Within rev-vdW-DF2, SiF3CH3* → CH3* + SiF3* on Ni-terminated δ-Ni2Si(100) (b < a < c) is found to have a dTS(C-Si), breaking bond of 2.05 Å, a transition-state imaginary-mode wavenumber with immobile slab atoms, sign dropped of 116 cm⁻¹, a net Bader charge on the adsorbate in the activated complex of -0.20 e and a ZPVE correction to the forward barrier height of -0.03 eV. Within rev-vdW-DF2, the reaction SiF(CH3)2* → SiFCH3* + CH3* on Ru(0001) is found to have a dTS(C-Si), breaking bond of 2.21 Å, a transition-state imaginary-mode wavenumber with immobile slab atoms, sign dropped of 132 cm⁻¹, a net Bader charge on the adsorbate in the activated complex of 0.09 e and a ZPVE correction to the forward barrier height of -0.02 eV. Within rev-vdW-DF2, cyclo[C(CH2CH3)(SiCl3)CHCHCHCH](ad) → C2H5C5H4(ad) + SiCl3(ad) on NiSi2(111) (Si-terminated) is found to have a dTS(C-Si), breaking bond of 3.15 Å, a transition-state imaginary-mode wavenumber with immobile slab atoms, sign dropped of 36 cm⁻¹, a net Bader charge on the adsorbate in the activated complex of -0.69 e and a ZPVE correction to the forward barrier height of -0.08 eV. the reaction cyclo[C(CH2CH3)(Si)CHCHCHCH]* → (EtCp)* + Si* on Ni/Si-terminated NiSi(010) (axes b < a < c) was studied in rev-vdW-DF2, where its dTS(C-Si), breaking bond equals 2.71 Å, its transition-state imaginary-mode wavenumber with immobile slab atoms, sign dropped equals 195 cm⁻¹, its net Bader charge on the adsorbate in the activated complex equals -0.90 e and its ZPVE correction to the forward barrier height equals -0.05 eV. the reaction SiCH3* + H* → CH4* + Si* on Ru/Si-terminated CsCl-type RuSi(110) was studied in rev-vdW-DF2, where its dTS(C-Si), breaking bond equals 2.23 Å, its d(C–H) at the transition state for the incipient bond equals 1.47 Å, its transition-state imaginary-mode wavenumber with immobile slab atoms, sign dropped equals 1253 cm⁻¹, its net Bader charge on the adsorbate in the activated complex equals 0.20 e and its ZPVE correction to the forward barrier height equals -0.05 eV. Within rev-vdW-DF2, the reaction SiICH3* → CH3* + SiI* on Si-terminated TiSi(210) (axes b < c < a) is found to have a dTS(C-Si), breaking bond of 2.94 Å, a transition-state imaginary-mode wavenumber with immobile slab atoms, sign dropped of 106 cm⁻¹, a net Bader charge on the adsorbate in the activated complex of -0.82 e and a ZPVE correction to the forward barrier height of -0.08 eV. the reaction SiF(CH3)2* → SiFCH3* + CH3* on Mo(110) was studied in rev-vdW-DF2, where its dTS(C-Si), breaking bond equals 2.33 Å, its transition-state imaginary-mode wavenumber with immobile slab atoms, sign dropped equals 178 cm⁻¹, its net Bader charge on the adsorbate in the activated complex equals -0.59 e and its ZPVE correction to the forward barrier height equals -0.06 eV. the reaction SiCH3* → CH3* + Si* on Si-terminated CoSi2(111) precovered with 16.1 Si per nm² (cell cross-section 1.12 nm^2) was studied in rev-vdW-DF2, where its dTS(C-Si), breaking bond equals 2.19 Å, its transition-state imaginary-mode wavenumber with immobile slab atoms, sign dropped equals 469 cm⁻¹, its net Bader charge on the adsorbate in the activated complex equals -0.07 e and its ZPVE correction to the forward barrier height equals -0.11 eV.